DFT results

ScCu2Ag2Sn (Imm2), 1:1 superlattice by DFT-r2SCAN -> mean interatomic distance between silver and its 6 nearest neighbouring atoms 2.665 Å